{"formula": "Ag3CuI4", "sg": "P-43m", "case": "ε_biax = +0.8% in the (110) plane", "xc": "GFN1-xTB (tight binding)", "hole effective mass mh* harmonically averaged over directions [m0]": 0.728, "strain-induced change in total energy [meV/atom]": 0.720, "average in-plane stress (tensile positive) [GPa]": 0.429}
{"formula": "ordered Sn0.25Ge0.75O2", "sg": "C2/m", "case": "-0.5% uniaxial deformation along [001]", "xc": "DFT-PBEsol", "hole effective mass mh* harmonically averaged over directions [m0]": 1.286}
{"formula": "ordered Ge2.5Si0.5N4", "sg": "F-43m", "xc": "DFT-r2SCAN", "hole effective mass mh* harmonically averaged over directions [m0]": 0.692}
{"formula": "In2AlAs3", "sg": "Cc", "xc": "DFT-PBEsol", "hole effective mass mh* harmonically averaged over directions [m0]": 0.069}
{"formula": "ordered GeSe0.5Te0.5", "case": "2D sheet, in-plane uniaxial ε = +1%, ⊥ shortest lattice translation", "xc": "rev-vdW-DF2", "hole effective mass mh* harmonically averaged over directions [m0]": 0.135, "strain-induced change in total energy [meV/atom]": 0.304, "2D uniaxial stress σ (positive in tension) [N/m]": 0.425}
{"formula": "cubic barium titanate", "case": "+5.4% shear, axes [110] and [001]", "xc": "mBJ", "remark": "doubtful", "hole effective mass mh* harmonically averaged over directions [m0]": 0.667}
{"formula": "ordered W0.75Mo0.25O3", "sg": "Pmm2", "case": "ε_biax = -0.8% in the (001) plane", "xc": "DFT-PBE", "remark": "doubtful", "hole effective mass mh* harmonically averaged over directions [m0]": 1.657}
{"formula": "CaSrTi2O6", "sg": "P4/mmm", "xc": "DFT-PBE", "remark": "doubtful", "hole effective mass mh* harmonically averaged over directions [m0]": 1.175}